Calculated properties

aqueous [MoO2F(OH)(H2O)2] (distorted octahedral, singlet) was studied in B3LYP-D4/C-PCM with no outer waters, where its Mo-F distance equals 1.928 angstrom, its d(Mo–O_oxo) equals 1.701 angstrom, its bond length R(Mo–OH) equals 1.909 angstrom, its length of the shortest Mo–OH₂ bond equals 2.352 angstrom and its maximum Mo–O distance to coordinated water equals 2.382 angstrom.

Within B3LYP-D4/C-PCM with no outer waters, [MoO2F2(H2O)2]⁰(aq) (distorted octahedral, singlet) is found to have a Mo-F distance of 1.906 angstrom, a d(Mo–O_oxo) of 1.693 angstrom, a length of the shortest Mo–OH₂ bond of 2.322 angstrom and a maximum Mo–O distance to coordinated water of 2.357 angstrom.

aqueous [MoF(H2O)5]²⁺ (octahedral, quartet) was studied in B3LYP-D4/C-PCM with no outer waters, where its Mo-F distance equals 1.970 angstrom, its length of the shortest Mo–OH₂ bond equals 2.151 angstrom and its maximum Mo–O distance to coordinated water equals 2.182 angstrom.

Within B3LYP-D4/C-PCM with no outer waters, aqueous [MoOF(OH)4]²⁻ (distorted octahedral, doublet) is found to have a Mo-F distance of 2.118 angstrom, a d(Mo–O_oxo) of 1.713 angstrom, a d_min(Mo–OH) of 2.006 angstrom and a Mo–OH bond length (max) of 2.060 angstrom.